Simulation summary

Crystal	System	Functional	Remark	Result
gas-phase reaction Ru(C2H5)Cp(CO)2 + SiF(OSiH3)3 → RuCpF(CO)2 + Si(OSiH3)3(CH2CH3)	second reactant: a molecular model of a fluoride; surface modeled: silica	transition-state theory with Eckart tunneling on ωB97M-V//ωB97X-D3(BJ)	not checked against measurements; part of the path wasn't followed, so the barrier may be higher	log10 of the bimolecular rate constant in cm³/(molecule·s) at 100 °C (high-pressure limit) -43.3; log10 of the bimolecular rate constant in cm³/(molecule·s) at 200 °C (high-pressure limit) -37.7; log10 of the bimolecular rate constant in cm³/(molecule·s) at 300 °C (high-pressure limit) -34.0; log10 of the bimolecular rate constant in cm³/(molecule·s) at 400 °C (high-pressure limit) -31.4
MoOF4 + Si2H6 → MoH(O)F3 + SiH3SiH2F (gas-phase ligand exchange)	-	transition-state theory with Eckart tunneling on PBE0-D3(BJ)//ωB97X-D3(BJ) (ωB97X-V for some structures)	not checked against measurements	log10 of the bimolecular rate constant in cm³/(molecule·s) at 100 °C (high-pressure limit) -25.3; log10 of the bimolecular rate constant in cm³/(molecule·s) at 200 °C (high-pressure limit) -22.9; log10 of the bimolecular rate constant in cm³/(molecule·s) at 300 °C (high-pressure limit) -21.3; log10 of the bimolecular rate constant in cm³/(molecule·s) at 400 °C (high-pressure limit) -20.2
gas-phase reaction HfCp2Cl2 + HOSiH2OSiH2OH → Hf(OSiH2OSiH2OH)Cp2Cl + HCl	path: proton relay through the neighboring OH; second reactant: a molecular model of a pair of neighbouring silanols; surface modeled: silica	transition-state theory with Eckart tunneling on PW6B95-D3(BJ)//ωB97X-D3(BJ)	not checked against measurements; the direct proton transfer may be lower	log10 of the bimolecular rate constant in cm³/(molecule·s) at 100 °C (high-pressure limit) -20.0; log10 of the bimolecular rate constant in cm³/(molecule·s) at 200 °C (high-pressure limit) -19.5; log10 of the bimolecular rate constant in cm³/(molecule·s) at 300 °C (high-pressure limit) -19.2; log10 of the bimolecular rate constant in cm³/(molecule·s) at 400 °C (high-pressure limit) -19.0
oxidative addition RhCl(PF3)(g) + CH4(g) → RhH(CH3)Cl(PF3)(g)	-	transition-state theory with Eckart tunneling on ωB97M-V//ωB97X-D3(BJ)	this method missed its lab check on rates; needs a change of spin, so may be far slower; may be far slower at low pressure	log10 of the high-pressure-limit rate constant (cm³ molecule⁻¹ s⁻¹) for the singlet pathway at 100 °C -15.2; log10 of the high-pressure-limit rate constant (cm³ molecule⁻¹ s⁻¹) for the singlet pathway at 200 °C -14.8; log10 of the high-pressure-limit rate constant (cm³ molecule⁻¹ s⁻¹) for the singlet pathway at 300 °C -14.4; log10 of the high-pressure-limit rate constant (cm³ molecule⁻¹ s⁻¹) for the singlet pathway at 400 °C -14.1
oxidative addition W(CO)5(g) + CH3OH(g) → WH(CH3O)(CO)5(g)	-	transition-state theory with Eckart tunneling on PBE0-D3(BJ)//ωB97X-D3(BJ)	the same calculation in ωB97M-V missed its lab check on rates; may be far slower at low pressure	log10 of the bimolecular rate constant in cm³/(molecule·s) at 100 °C (high-pressure limit) -24.7; log10 of the bimolecular rate constant in cm³/(molecule·s) at 200 °C (high-pressure limit) -22.4; log10 of the bimolecular rate constant in cm³/(molecule·s) at 300 °C (high-pressure limit) -20.9; log10 of the bimolecular rate constant in cm³/(molecule·s) at 400 °C (high-pressure limit) -19.8
NbCl5 + Al(C2H5)3 → Nb(C2H5)Cl4 + Al(C2H5)2Cl (gas-phase ligand exchange)	-	transition-state theory with Eckart tunneling on ωB97M-V//ωB97X-D3(BJ)	not checked against measurements; in ωB97M-V at 300 °C it's limited by collisions, so only an upper bound; overstated, as the saddle lies below the reactants	log10 of the bimolecular rate constant in cm³/(molecule·s) at 100 °C (high-pressure limit) -9.6; log10 of the bimolecular rate constant in cm³/(molecule·s) at 200 °C (high-pressure limit) -9.6; log10 of the bimolecular rate constant in cm³/(molecule·s) at 300 °C (high-pressure limit) -9.6; log10 of the bimolecular rate constant in cm³/(molecule·s) at 400 °C (high-pressure limit) -10.0
gas-phase reaction Hf(CH3)2Cp2 + HOSiH2OSiH2OH → Hf(OSiH2OSiH2OH)(CH3)Cp2 + CH4	second reactant: a molecular model of a pair of neighbouring silanols; surface modeled: silica	transition-state theory with Eckart tunneling on PBE0-D3(BJ)//ωB97X-D3(BJ)	not checked against measurements; a proton relay through the neighboring OH wasn't searched, and can be far lower	log10 of the bimolecular rate constant in cm³/(molecule·s) at 100 °C (high-pressure limit) -17.6; log10 of the bimolecular rate constant in cm³/(molecule·s) at 200 °C (high-pressure limit) -17.7; log10 of the bimolecular rate constant in cm³/(molecule·s) at 300 °C (high-pressure limit) -17.7; log10 of the bimolecular rate constant in cm³/(molecule·s) at 400 °C (high-pressure limit) -17.7
gas-phase protolysis Ir(C2H4)2Cp + CH3OH → Ir(C2H4)2(CH3O) + CpH	-	transition-state theory with Eckart tunneling on PBE0-D3(BJ)//ωB97X-D3(BJ)	the same calculation in ωB97M-V missed its lab check on rates	log10 of the bimolecular rate constant in cm³/(molecule·s) at 100 °C (high-pressure limit) -35.6; log10 of the bimolecular rate constant in cm³/(molecule·s) at 200 °C (high-pressure limit) -29.8; log10 of the bimolecular rate constant in cm³/(molecule·s) at 300 °C (high-pressure limit) -26.4; log10 of the bimolecular rate constant in cm³/(molecule·s) at 400 °C (high-pressure limit) -24.5
gas-phase reaction MoOCl4 + SiCl(OSiH3)3 → Mo(OSi(OSiH3)3)Cl5	second reactant: a molecular model of a chloride; surface modeled: silica	transition-state theory with Eckart tunneling on ωB97M-V//ωB97X-D3(BJ)	not checked against measurements	log10 of the bimolecular rate constant in cm³/(molecule·s) at 100 °C (high-pressure limit) -35.1; log10 of the bimolecular rate constant in cm³/(molecule·s) at 200 °C (high-pressure limit) -31.3; log10 of the bimolecular rate constant in cm³/(molecule·s) at 300 °C (high-pressure limit) -28.8; log10 of the bimolecular rate constant in cm³/(molecule·s) at 400 °C (high-pressure limit) -27.0
the gas-phase reaction NH3 + SiF(OSiH3)3 → HF + Si(NH2)(OSiH3)3	second reactant: a molecular model of a fluoride; surface modeled: silica	transition-state theory with Eckart tunneling on PW6B95-D3(BJ)//ωB97X-D3(BJ)	not checked against measurements	log10 of the bimolecular rate constant in cm³/(molecule·s) at 100 °C (high-pressure limit) -27.5; log10 of the bimolecular rate constant in cm³/(molecule·s) at 200 °C (high-pressure limit) -24.6; log10 of the bimolecular rate constant in cm³/(molecule·s) at 300 °C (high-pressure limit) -22.7; log10 of the bimolecular rate constant in cm³/(molecule·s) at 400 °C (high-pressure limit) -21.4
Nb(CH3O)5 + Si2H6 → NbH(CH3O)4 + CH3OSiH2SiH3 (gas-phase ligand exchange)	-	transition-state theory with Eckart tunneling on r2SCAN-D4//ωB97X-D3(BJ)	not checked against measurements	log10 of the bimolecular rate constant in cm³/(molecule·s) at 100 °C (high-pressure limit) -20.1; log10 of the bimolecular rate constant in cm³/(molecule·s) at 200 °C (high-pressure limit) -19.2; log10 of the bimolecular rate constant in cm³/(molecule·s) at 300 °C (high-pressure limit) -18.6; log10 of the bimolecular rate constant in cm³/(molecule·s) at 400 °C (high-pressure limit) -18.1
gas-phase reaction HF + Si(OCH3)(OSiH3)3 → CH3OH + SiF(OSiH3)3	second reactant: a molecular model of a methoxy group; surface modeled: silica	transition-state theory with Eckart tunneling on PBE0-D3(BJ)//ωB97X-D3(BJ)	not checked against measurements	log10 of the bimolecular rate constant in cm³/(molecule·s) at 100 °C (high-pressure limit) -22.6; log10 of the bimolecular rate constant in cm³/(molecule·s) at 200 °C (high-pressure limit) -20.8; log10 of the bimolecular rate constant in cm³/(molecule·s) at 300 °C (high-pressure limit) -19.7; log10 of the bimolecular rate constant in cm³/(molecule·s) at 400 °C (high-pressure limit) -18.8
the gas-phase reaction Si(CH3)3(NHSi(CH3)3) + cyclo[OSiH2OSiH2OSiH2] → Si(CH3)3(NHSiH2OSiH2OSiH2OSi(CH3)3)	second reactant: a molecular model of a siloxane ring of three Si; surface modeled: silica	transition-state theory with Eckart tunneling on PBE0-D3(BJ)//ωB97X-D3(BJ)	not checked against measurements	log10 of the bimolecular rate constant in cm³/(molecule·s) at 100 °C (high-pressure limit) -32.0; log10 of the bimolecular rate constant in cm³/(molecule·s) at 200 °C (high-pressure limit) -28.9; log10 of the bimolecular rate constant in cm³/(molecule·s) at 300 °C (high-pressure limit) -26.8; log10 of the bimolecular rate constant in cm³/(molecule·s) at 400 °C (high-pressure limit) -25.3
gas-phase reaction Ru(C2H5)Cp(CO)2 + Si(OH)4 → Ru(OSi(OH)3)(C2H5)(CO)2 + CpH	second reactant: a molecular model of a silanol, in a model with no Si-H; surface modeled: silica	transition-state theory with Eckart tunneling on PW6B95-D3(BJ)//ωB97X-D3(BJ)	not checked against measurements; another of the model's groups binds in the highest saddle, which may lie too low; part of the path wasn't followed, so the barrier may be higher	log10 of the bimolecular rate constant in cm³/(molecule·s) at 100 °C (high-pressure limit) -33.6; log10 of the bimolecular rate constant in cm³/(molecule·s) at 200 °C (high-pressure limit) -30.0; log10 of the bimolecular rate constant in cm³/(molecule·s) at 300 °C (high-pressure limit) -27.6; log10 of the bimolecular rate constant in cm³/(molecule·s) at 400 °C (high-pressure limit) -26.0
gas-phase protolysis IrCp(CO)2 + CH3OH → Ir(CH3O)(CO)2 + CpH	-	transition-state theory with Eckart tunneling on PW6B95-D3(BJ)//ωB97X-D3(BJ)	the same calculation in ωB97M-V missed its lab check on rates	log10 of the bimolecular rate constant in cm³/(molecule·s) at 100 °C (high-pressure limit) -30.8; log10 of the bimolecular rate constant in cm³/(molecule·s) at 200 °C (high-pressure limit) -26.4; log10 of the bimolecular rate constant in cm³/(molecule·s) at 300 °C (high-pressure limit) -24.2; log10 of the bimolecular rate constant in cm³/(molecule·s) at 400 °C (high-pressure limit) -22.7
gas-phase proton-transfer reaction GeH4 + N2H4 → GeH3NHNH2 + H2	-	transition-state theory with Eckart tunneling on ωB97M-V//ωB97X-D3(BJ)	this method missed its lab check on rates	log10 of the bimolecular rate constant in cm³/(molecule·s) at 100 °C (high-pressure limit) -39.8; log10 of the bimolecular rate constant in cm³/(molecule·s) at 200 °C (high-pressure limit) -34.2; log10 of the bimolecular rate constant in cm³/(molecule·s) at 300 °C (high-pressure limit) -30.4; log10 of the bimolecular rate constant in cm³/(molecule·s) at 400 °C (high-pressure limit) -27.6
addition reaction MoOF4 + SiH2Cl2 → Mo(SiH2ClO)ClF4 in the gas phase	-	transition-state theory with Eckart tunneling on r2SCAN-D4//ωB97X-D3(BJ)	not checked against measurements; may be far slower at low pressure	log10 of the bimolecular rate constant in cm³/(molecule·s) at 100 °C (high-pressure limit) -28.7; log10 of the bimolecular rate constant in cm³/(molecule·s) at 200 °C (high-pressure limit) -25.7; log10 of the bimolecular rate constant in cm³/(molecule·s) at 300 °C (high-pressure limit) -23.8; log10 of the bimolecular rate constant in cm³/(molecule·s) at 400 °C (high-pressure limit) -22.4
gas-phase reaction Al(CH3)3 + Si(OH)(OSiH3)3 → Al(CH3)2(OH) + Si(CH3)(OSiH3)3	second reactant: a molecular model of a lone silanol; surface modeled: silica	transition-state theory with Eckart tunneling on PW6B95-D3(BJ)//ωB97X-D3(BJ)	not checked against measurements	log10 of the bimolecular rate constant in cm³/(molecule·s) at 100 °C (high-pressure limit) -19.2; log10 of the bimolecular rate constant in cm³/(molecule·s) at 200 °C (high-pressure limit) -18.6; log10 of the bimolecular rate constant in cm³/(molecule·s) at 300 °C (high-pressure limit) -18.2; log10 of the bimolecular rate constant in cm³/(molecule·s) at 400 °C (high-pressure limit) -17.9
the gas-phase reaction SiCl(CH3)3 + cyclo[OSiH2OSiH2OSiH2] → Si(CH3)3(OSiH2OSiH2OSiH2Cl)	second reactant: a molecular model of a siloxane ring of three Si; surface modeled: silica	transition-state theory with Eckart tunneling on PBE0-D3(BJ)//ωB97X-D3(BJ)	not checked against measurements; part of the path wasn't followed, so the barrier may be higher	log10 of the bimolecular rate constant in cm³/(molecule·s) at 100 °C (high-pressure limit) -35.2; log10 of the bimolecular rate constant in cm³/(molecule·s) at 200 °C (high-pressure limit) -31.0; log10 of the bimolecular rate constant in cm³/(molecule·s) at 300 °C (high-pressure limit) -28.2; log10 of the bimolecular rate constant in cm³/(molecule·s) at 400 °C (high-pressure limit) -26.2
Rh(CH2CHCH2)3 + SiCl4 → Rh(CH2CHCH2)2Cl + SiCl3CH2CHCH2 (gas-phase ligand exchange)	-	transition-state theory with Eckart tunneling on PBE0-D3(BJ)//ωB97X-D3(BJ)	not checked against measurements; part of the path wasn't followed, so the barrier may be higher	log10 of the bimolecular rate constant in cm³/(molecule·s) at 100 °C (high-pressure limit) -29.8; log10 of the bimolecular rate constant in cm³/(molecule·s) at 200 °C (high-pressure limit) -26.8; log10 of the bimolecular rate constant in cm³/(molecule·s) at 300 °C (high-pressure limit) -24.8; log10 of the bimolecular rate constant in cm³/(molecule·s) at 400 °C (high-pressure limit) -23.4
gas-phase oxidative addition Ru(cod)(CO)2 + H2 → RuH2(cod)(CO)2	cod: 1,5-cyclooctadiene	transition-state theory with Eckart tunneling on PW6B95-D3(BJ)//ωB97X-D3(BJ)	the same calculation in ωB97M-V missed its lab check on rates; in ωB97M-V at 300 °C it's limited by collisions, so only an upper bound; overstated, as the saddle lies below the reactants; may be far slower at low pressure	log10 of the bimolecular rate constant in cm³/(molecule·s) at 100 °C (high-pressure limit) -8.8; log10 of the bimolecular rate constant in cm³/(molecule·s) at 200 °C (high-pressure limit) -8.9; log10 of the bimolecular rate constant in cm³/(molecule·s) at 300 °C (high-pressure limit) -9.3; log10 of the bimolecular rate constant in cm³/(molecule·s) at 400 °C (high-pressure limit) -9.7
gas-phase reaction Al(CH3CH(CH3)O)(CH3)2 + SiH(OSiH3)3 → Al(Si(OSiH3)3)(CH3)2 + CH3CH(CH3)OH	second reactant: a molecular model of a hydride; surface modeled: silica	transition-state theory with Eckart tunneling on r2SCAN-D4//ωB97X-D3(BJ)	not checked against measurements; another of the model's groups binds in the highest saddle, which may lie too low	log10 of the bimolecular rate constant in cm³/(molecule·s) at 100 °C (high-pressure limit) -33.1; log10 of the bimolecular rate constant in cm³/(molecule·s) at 200 °C (high-pressure limit) -29.6; log10 of the bimolecular rate constant in cm³/(molecule·s) at 300 °C (high-pressure limit) -27.3; log10 of the bimolecular rate constant in cm³/(molecule·s) at 400 °C (high-pressure limit) -25.6
oxidative addition step Ir(acac)(CO) (g) + H2O (g) → IrH(acac)(OH)(CO) (g)	acac: acetylacetonate	transition-state theory with Eckart tunneling on r2SCAN-D4//ωB97X-D3(BJ)	the same calculation in ωB97M-V missed its lab check on rates; overstated, as the saddle lies below the reactants; may be far slower at low pressure	log10 of the bimolecular rate constant in cm³/(molecule·s) at 100 °C (high-pressure limit) -9.3; log10 of the bimolecular rate constant in cm³/(molecule·s) at 200 °C (high-pressure limit) -9.2; log10 of the bimolecular rate constant in cm³/(molecule·s) at 300 °C (high-pressure limit) -9.2; log10 of the bimolecular rate constant in cm³/(molecule·s) at 400 °C (high-pressure limit) -9.2
oxidative addition reaction [Ru(tmm)(CO)2] + Si2H6 → [Ru(SiH3)2(tmm)(CO)2] in the gas phase	tmm: trimethylenemethane	transition-state theory with Eckart tunneling on PW6B95-D3(BJ)//ωB97X-D3(BJ)	the same calculation in ωB97M-V missed its lab check on rates; overstated, as the saddle lies below the reactants; may be far slower at low pressure	log10 of the bimolecular rate constant in cm³/(molecule·s) at 100 °C (high-pressure limit) -11.6; log10 of the bimolecular rate constant in cm³/(molecule·s) at 200 °C (high-pressure limit) -12.3; log10 of the bimolecular rate constant in cm³/(molecule·s) at 300 °C (high-pressure limit) -12.7; log10 of the bimolecular rate constant in cm³/(molecule·s) at 400 °C (high-pressure limit) -13.0